DFT results

formula  symmetry  theory  average distance from Na to its 8 nearest neighbors [Å]  average distance from Li to its 8 nearest neighbors [Å]
NaLi3S6  Cm  PBEsol  2.993  2.845